compound	system	theory	remark	shortest bond length Al-O [Å]	longest bond length Al-O [Å]	bond length Al-N (to the adsorbate) [Å]
bare α-Al<sub>2</sub>O<sub>3</sub> (0001) substrate	surface Al atom (bonded to 3 O, and to N of the adsorbate; 0.4 Å above the adsorbate-free surface's top heavy atom) beside intact adsorbed trisilylamine, at a coverage of 0.73/nm²	r²SCAN+rVV10	at best metastable, as a reacted form is lower	1.70	1.85	1.89